Q: What does DFT-HSE06 give for TiV3O8 (Immm)?
A: The maximum atom-resolved spin moment is 0.838 μB.